DFT results

r2SCAN with independent particles and HSE06's gap predicts that Sr6Ce2O9 (space group Cmcm) (gap: HSE06, wavelength: 589, thickness: 500) has a spread of the absorption onset energy E_onset between polarisations of 0.16 eV, an optical absorption coefficient α at 589 nm of 0.00 per μm, a maximum theoretical power conversion efficiency (PCE) of a solar absorber layer 500 nm thick of 10.0 % and an electronic contribution to the relative permittivity at the independent-particle level of 3.43.
r2SCAN+rVV10 gives Li3TeF (space group Pm-3m) a bulk modulus B of 44 GPa.
r2SCAN predicts that a (100) slab of NaSiSe2 (space group P2/c) (remark: may be polar) has a specific surface energy of 0.6 J m-2.
LDA predicts that LaAg35 (space group P-6m2) has a heat of formation of 0.0 eV atom⁻¹.